Computed values

1. perovskite-structured LaLuO3, pseudomorphic (111) layer, equibiaxial strain -2%, crystal symmetry P21/c: r2SCAN+rVV10 (remark: not checked against measurements; 4f levels left out) proportion of the valence band edge derived from oxygen states 0.90, proportion of the valence band edge derived from lutetium states 0.07, relative contribution of La orbitals to the CB edge 0.67, relative contribution of Lu orbitals to the CB edge 0.30
2. superlattice of alternating (001) layers of perovskite SrTiO3 and LaScO3, repeated bilayer of 1 and 1 cation planes, free of stress, monoclinic space group Pc: r2SCAN+rVV10 (remark: not checked against measurements) proportion of the valence band edge derived from oxygen states 0.94, relative contribution of Ti orbitals to the CB edge 0.88, relative contribution of O orbitals to the CB edge 0.09